Simulation summary

r²SCAN run on Au1 Hf3 Re2 [P4/mmm] finished: shear modulus = 72 GPa, Young's modulus = 191 GPa